Computed values

crystal; space group; method; density [g/cm³]; energy above competing phases [meV/atom]; cohesive energy [eV/atom]; states at Fermi level [per eV per atom]
ScOsGe; P-62m; r2SCAN; 10.62; -60; 6.04; 0.23